{"compound": "Ba2NbO12Pb2Zr3", "space_group": "I4mm", "method": "GGA-PBEsol", "computed electronic band gap [eV]": 0.00}